CdMg₂S₃ [#36]; PET-OMat-S (machine-learned potential); E_mix (ref. CdS and MgS, both P63mc): 1.278 meV per atom